crystal & symmetry & case & theory & remark & ω_max(Γ) [cm^-1] \\
\hline
Lu2Se3 & C2/m & - & DFT-r2SCAN & without LO-TO splitting & 199 \\
Sn3Si4C3 & R3m & (0001) plane strained biaxially by +1% & DFT-PBEsol & without LO-TO splitting & 834 \\